Task: estimate the hybrid DFT (HSE06) result for BaS2 (Immm).
Answer: lattice constant a 5.390 Å, lattice constant b 5.614 Å, lattice constant c 6.046 Å, density 3.657 g/cm³ and mean distance to the nearest neighbour 2.460 Å
In the lab, BaS2 (YbS2 type, C2/c) shows a density of 3.84 g/cm³ (single crystal, X-ray density, X-ray diffraction).

Q: What does DFT (r2SCAN) give for L12 Pt3Ag?
A: The lattice constant a is 3.969 Å, the density is 18.41 g/cm³, the mean distance to the nearest neighbour is 2.806 Å, the shortest distance from Ag to its first shell of neighbours is 2.806 Å and the longest distance from Ag to its first shell of neighbours is 2.806 Å.
When Pt3Ag (Pm-3m) is measured, a = 3.89 Å (L1_2).

Task: estimate the hybrid DFT (HSE06) result for FrAgCuPo2 (I-4m2).
Answer: lowest optical phonon at the zone centre (negative if imaginary) 31.44 cm⁻¹

Q: What does rMS-RPBEl give for TiRhCuGa (F-43m)?
A: The volume is 13.9 Å³/atom.

Task: estimate the B1WC result for InSnI2Br (Cm).
Answer: calculated band gap 2.05 eV

Q: What does hybrid DFT (HSE06) give for TiHfGa6 (P4/mmm)?
A: The volume is 16.3 Å³/atom.

Q: What does vdW-DF2 give for HfPdCuIn (Imm2)?
A: The density of states within about 0.4 eV of the Fermi level is 0.460 states/eV per atom.

Task: estimate the DFT-PBEsol result for Ir5Rh3 (P4/mmm).
Answer: elastic constant C33 572.2 GPa, elastic constant C44 254.1 GPa, Poisson's ratio (Hill average) 0.244, longitudinal speed of sound in a polycrystal 5.806 km/s, transverse speed of sound in a polycrystal 3.379 km/s and elastic Debye temperature 464.8 K

Task: estimate the MACE-MPA-0 (machine-learned potential) result for FeSe (P63/mmc) (remark: without LO-TO splitting).
Answer: top optical phonon 149 cm-1

Task: estimate the hybrid DFT (HSE06) result for Ca2GeSe4 (Ama2) (at the lattice parameters of Sr2GeSe4).
Answer: calculated smallest direct gap 2.664 eV

Q: What does DFT-PBEsol give for V6NiPt (Pm-3)?
A: The bulk modulus is 228 GPa.

Q: What does hybrid DFT (HSE06) give for Ga2AlP2As (P-3m1) (at the lattice parameters of In2AlP2As)?
A: The calculated band gap is 0.00 eV.